Simulation summary

| formula | space group | functional | result |
|---|---|---|---|
| Au4Pd4Pt | I4/mmm | r2SCAN | bulk modulus 180 GPa |
| Ca3N8O6P6 | P-3 | r2SCAN | field gradient Vzz (P) 4.55 ×10²¹ V/m²; field gradient's asymmetry (P) 0.13; field gradient Vzz (O) 7.82 ×10²¹ V/m²; field gradient's asymmetry (O) 0.19; quadrupole coupling size (O) 4.84 MHz; highest NQR line (O) 1.44 MHz |
| Ga4NbTi5 | P4/mmm | r2SCAN | formation energy -0.39 eV per atom |
| Po6Tl2U3 | C2/m | r2SCAN+rVV10 | electrons per atom (filled shells, Tl 6p) 1.1; band centre from the Fermi level (filled shells, Tl 6p) -3.99 eV; electrons per atom (filled shells, Po 6p) 4.3; band centre from the Fermi level (filled shells, Po 6p) -2.35 eV |